LDA gives Sn2S3Se (Cm) a calculated band-gap energy of 0.9 eV.